First-principles data

Task: estimate the r²SCAN + SOC result for K3 O8 Pb1 Rh3 (R3̄m).
Answer: r2SCAN gap with SOC 1.51 eV

Task: estimate the r²SCAN + SOC result for Sr2Zn2O2SeS (P3m1).
Answer: r2SCAN gap with SOC 2.42 eV